Crystal, Symmetry, Functional, Remark, Calculated E_onset − E_g [eV], Direct-transition absorption onset at α = 10 × 10⁴ cm⁻¹ [eV], Optical absorption coefficient for vertical transitions at a wavelength of 589 nm [per μm], "Ideal solar cell efficiency η (thickness L = 0.5 μm, direct absorption) [%]"
orthorhombic TlGdMnSe₃, Cmcm, r2SCAN+rVV10 shifted to the HSE06 gap, -, 0.22, 3.09, 0.00, 9.1
monoclinic MnH₂Br₆, C2/c, r2SCAN+U+rVV10 shifted to the HSE06 gap, -, 0.13, 1.28, 19, 23.4
orthorhombic YMgGaS₄, Imma, r2SCAN shifted to the HSE06 gap, -, 0.20, 3.60, 1.0, 20.7
monoclinic PbPuBr₆, C2/m, r2SCAN+rVV10 shifted to the HSE06 gap, -, 0.19, 2.56, 5.2, 25.9
tetragonal Al₂AsSe₄, P4/nnc, r2SCAN+rVV10 shifted to the HSE06 gap, -, 0.16, 2.71, 0.00, 10.9
CaPtIrO6, P-31c, r2SCAN shifted to the HSE06 gap, -, 0.27, 1.80, 65, 23.6
CuInUSe3, Cmcm, r2SCAN+rVV10 shifted to the HSE06 gap, -, 0.47, 1.95, 2.1, 19.3
Sr2CeNpP4, P2/m, r2SCAN+rVV10 shifted to the HSE06 gap, -, 0.08, 1.19, 38, 28.5
monoclinic Rb₂Tc₃Se₆, C2/c, r2SCAN+rVV10 shifted to the HSE06 gap, -, 0.18, 2.07, 12, 26.3
monoclinic Li₃Ce₂NpS₆, C2/m, r2SCAN shifted to the HSE06 gap, -, 0.15, 2.85, 0.65, 17.2
tetragonal Ag₂ZnO₄, I4₁/a, r2SCAN shifted to the HSE06 gap, -, 0.09, 2.47, 0.00, 16.3
triclinic K₂PtPu₃O₁₂, P1, r2SCAN shifted to the HSE06 gap, -, 0.14, 2.68, 0.00, 16.0
trigonal Nb₃I₇Cl, P3m1, r2SCAN+rVV10 shifted to the HSE06 gap, -, 0.12, 1.42, 3.1, 27.9
Fr4HgBi2, R-3m, r2SCAN+rVV10 shifted to the HSE06 gap, -, 0.84, 1.95, 17, 9.8
K8As2Te, Immm, r2SCAN+rVV10 shifted to the HSE06 gap, -, 0.20, 2.14, 9.4, 28.2
tetragonal MnTiMoO₆, P4₂nm, r2SCAN+U shifted to the HSE06 gap, -, 0.19, 1.77, 25, 27.2
monoclinic Co₂NpBr₈, C2/m, r2SCAN+U+rVV10 shifted to the HSE06 gap, -, 0.17, 2.28, 1.2, 19.5
orthorhombic Rb₅AsSe₄Cl₂, Amm2, r2SCAN+rVV10 shifted to the HSE06 gap, -, 0.56, 3.39, 0.00, 7.0
tetragonal K₄OI₂, I4/mmm, r2SCAN+rVV10 shifted to the HSE06 gap, -, 0.39, 5.35, 0.00, 6.8
Li2CrTi2S6, C2/m, r2SCAN shifted to the HSE06 gap, -, 0.34, 1.78, 15, 23.9
ZnCl6, P-1, r2SCAN+rVV10 shifted to the HSE06 gap, -, 0.34, 3.95, 0.00, 0.3
Zn3MnCr8Se16, R3m, r2SCAN shifted to the HSE06 gap, -, 0.58, 2.14, 9.1, 17.4
triclinic C₁₈H₁₂N₆NiS₄, P-1, r2SCAN+rVV10 shifted to the HSE06 gap, -, 0.02, 2.35, 0.00, 17.4
monoclinic HgOsCl₆, C2/c, r2SCAN+rVV10 shifted to the HSE06 gap, -, 0.04, 2.52, 0.92, 18.4
Sc6TcO12, R-3, r2SCAN shifted to the HSE06 gap, -, 0.03, 3.26, 0.00, 9.8
monoclinic PSeS₃, P2₁/c, r2SCAN+rVV10 shifted to the HSE06 gap, -, 0.21, 3.18, 0.00, 7.8
tetragonal ErBi₂O₄Br, P4/mmm, r2SCAN shifted to the HSE06 gap, 4f levels left out, 0.72, 4.34, 0.00, 3.2
monoclinic Sn₂GeS₄, P2₁/m, r2SCAN+rVV10 shifted to the HSE06 gap, -, 0.63, 2.75, 0.00, 11.2
PbCuScS3, Cmcm, r2SCAN shifted to the HSE06 gap with spin–orbit coupling, -, 0.58, 2.63, 0.00, 10.7
orthorhombic BaLaCuSeS₂, Cmcm, r2SCAN+rVV10 shifted to the HSE06 gap, -, 0.45, 3.74, 0.00, 8.5
tetragonal Hf₂FePtBi₂, I-42d, r2SCAN shifted to the HSE06 gap, -, 0.21, 1.78, 41, 20.7
SrPb4S5, Immm, r2SCAN shifted to the HSE06 gap with spin–orbit coupling, -, 0.09, 1.82, 22, 26.5